r2SCAN predicts that Au5Zn4 [Immm] has an ε″ (interband, 0.5 eV) of 76, an ε″ (interband, 0.75 eV) of 62, an ε″ (interband, 1 eV) of 32, an ε″ (interband, 1.25 eV) of 18, an ε″ (interband, 1.5 eV) of 14 and an ε″ (interband, 2 eV) of 8.6.